DFT results

## Nb₂Ca₃O₈ [R3̄m, rhombohedral]
the study of doping limits (r2SCAN, against HSE06's band edges) results
n-type doping limit below the conduction-band bottom: 0.87 eV
p-type doping limit above the valence-band top: 2.25 eV

## spinel CdY₂Se₄
the study of doping limits (r2SCAN, against HSE06's band edges) results
n-type doping limit below the conduction-band bottom: -0.80 eV
p-type doping limit above the valence-band top: 0.21 eV

## LiAlSe2 [Pna21]
the study of doping limits (r2SCAN+rVV10, against HSE06's band edges) results
n-type doping limit below the conduction-band bottom: 0.88 eV
p-type doping limit above the valence-band top: 0.58 eV
higher doping limit: 0.88 eV

## MoIn₆O₁₂ [R3̄, rhombohedral]
the study of doping limits (r2SCAN, against HSE06's band edges) results
n-type doping limit below the conduction-band bottom: 0.21 eV
p-type doping limit above the valence-band top: 2.31 eV

## Ca3Al3N5 [P-1]
the study of doping limits (r2SCAN, against HSE06's band edges) results
n-type doping limit below the conduction-band bottom: 0.12 eV

## Ge₃As₂P [C2/m, monoclinic]
the study of doping limits (r2SCAN+rVV10, against HSE06's band edges) results
n-type doping limit below the conduction-band bottom: 0.12 eV
p-type doping limit above the valence-band top: -0.36 eV

## Cu2CdGeSeS3 [Cm]
the study of doping limits (r2SCAN, against HSE06's band edges) results
n-type doping limit below the conduction-band bottom: 0.47 eV
p-type doping limit above the valence-band top: 0.24 eV
higher doping limit: 0.47 eV

## La₂OC₂N₄ [C2/c, monoclinic]
the study of doping limits (r2SCAN, against HSE06's band edges) results
n-type doping limit below the conduction-band bottom: 1.49 eV
p-type doping limit above the valence-band top: 2.28 eV

## K2Sn2O3 [I213]
the study of doping limits (r2SCAN+rVV10, against HSE06's band edges) results
n-type doping limit below the conduction-band bottom: 0.13 eV
p-type doping limit above the valence-band top: -1.20 eV
lower doping limit: -1.20 eV

## Cd₂GeTe₄ [I4̄, tetragonal]
the study of doping limits (r2SCAN, against HSE06's band edges) results
n-type doping limit below the conduction-band bottom: 0.05 eV
p-type doping limit above the valence-band top: 0.20 eV

## Bi₄Te₅S [R3̄m, rhombohedral]
the study of doping limits (r2SCAN+rVV10, against HSE06's band edges) results
n-type doping limit below the conduction-band bottom: -0.26 eV

## Ga₂GeO₅ [Pnnm, orthorhombic]
the study of doping limits (r2SCAN, against HSE06's band edges) results
n-type doping limit below the conduction-band bottom: 0.35 eV
p-type doping limit above the valence-band top: 2.22 eV

## CuTmSe₂ [P3m1, trigonal]
the study of doping limits (r2SCAN+rVV10, against HSE06's band edges) results
n-type doping limit below the conduction-band bottom: 1.31 eV
p-type doping limit above the valence-band top: 0.18 eV

## Nb₃CuO₈ [P2₁/c, monoclinic]
the study of doping limits (r2SCAN, against HSE06's band edges) results
n-type doping limit below the conduction-band bottom: 1.16 eV
p-type doping limit above the valence-band top: -0.04 eV

## SnCu₂Tl₂Te₄ [Fmm2, orthorhombic]
the study of doping limits (r2SCAN+rVV10, against HSE06's band edges) results
n-type doping limit below the conduction-band bottom: 0.18 eV
p-type doping limit above the valence-band top: 0.31 eV
lower doping limit: 0.18 eV

## AlInAg₂Te₄ [I4̄, tetragonal]
the study of doping limits (r2SCAN+rVV10, against HSE06's band edges) results
n-type doping limit below the conduction-band bottom: 0.567 eV
p-type doping limit above the valence-band top: -0.06 eV